{"formula": "Ca₂O₃Zn", "sg": "P3̄m1, #164", "xc": "v2-sregTM", "electron effective mass [m₀]": 0.38}
{"formula": "C2H14F4O5SeZr", "sg": "P-1", "xc": "HSE06+D3(BJ)", "remark": "doubtful", "electron effective mass [m₀]": 5.05}